Computed values

HfZr4Zn in P4/mmm (biaxially strained by -0.75% in the (100) plane) was studied in PBEsol, where its cell volume per atom equals 21 Å³ per atom.
Within HSE06@PBE, KSnAs in P6_3mc is found to have a computed minimum direct band gap of 0.663 eV.
C4H6S4 in P2_1/c was studied in LDA, where its computed minimum direct band gap equals 0.968 eV.
Within r2SCAN, Co6TaSi4 in P-6m2 is found to have a density of states N(E) averaged over approximately EF ± 0.4 eV of 0.718 states/eV per atom.